crystal; symmetry; case; functional; result; experiment
cubic GeMg2; -; Co atom occupying a Mg lattice site (CoMg), 1 out of 32; HSE06 hybrid DFT; "theoretical largest Eg near the Fermi energy 0.424 eV; theoretical E_gap (HOMO-LUMO) 0.424 eV; net μ_spin per cell 3 Bohr magnetons; largest local magnetic moment (spin contribution) 2.509 Bohr magnetons"; undoped GeMg2 (antifluorite, Fm-3m): band gap 0.54 eV (298 K)
rhombohedral Al4C3; R-3m; Re atom occupying an Al lattice site (ReAl) (4-fold site), 1 out of 28; HSE06 hybrid DFT; substitutional energy 4.1 eV; -
Ga8N7P; Cm; neutral N vacancy (VN) (site 4 of 5), 32-atom host supercell; r2SCAN meta-GGA; "average nearest-neighbor outward relaxation at the defect site 0.006 angstrom; displacement d_max of the most displaced host atom 0.203 angstrom"; -
AlGaInP3; Cc; -; r2SCAN meta-GGA; hole conductivity effective mass (directional harmonic mean) 0.270 m_0; -